{"formula": "unsupported 6-cation-layer Hf₀.₅Zr₀.₅O₂ (001) slab cleaved from the tetragonal P42/nmc phase", "case": "indexed on a 3.6 × 3.6 × 5.2 Å cell, Hf and Zr in alternate planes, at +1.5% biaxial strain, bare", "xc": "r2SCAN+rVV10", "remark": "not checked against measurements", "bulk stress σ_xx at the same strain (x along the 5.14 Å in-plane cell edge, tension positive) [GPa]": 8.76, "tension-positive in-plane stress of the strain-matched bulk at right angles to the 5.14 Å cell edge [GPa]": 8.74, "magnitude of the in-plane shear stress along the 5.14 Å cell edge in the bulk crystal at the same strain [GPa]": 0.03}